{"formula": "tetragonal HfV2In4", "sg": "I4/mmm", "xc": "r2SCAN-L", "mean atomic volume [A^3/atom]": 19.4}